First-principles data

According to r2SCAN + T-matrix and Boltzmann transport, a B dopant on a Zn site in ZnInGaO4 in R3m, #160 (ordered host, defect charge +1, defect density 1E20/cm³, carrier scattering of phonons omitted, direction-averaged) (remark: this method missed its lab check on dopants that give free carriers; the defect's scattering is probably a little low; the real, disordered material conducts heat much less well; probably a little high, from the phonon mesh) has an extra thermal resistivity at room temperature of 11 m K/kW.

According to r2SCAN + T-matrix and Boltzmann transport, a Rh dopant on a Si site in beta-Si3N4 (defect charge +1, conc. 1E20 cm-3, w/o free-carrier scattering, directional avg.) (remark: this method missed its lab check on dopants that give free carriers; the defect's scattering is probably a little low; may not be converged in the phonon mesh; this method makes the pure crystal's conductivity far too high) has an extra thermal resistivity at room temperature of 11 m K/kW.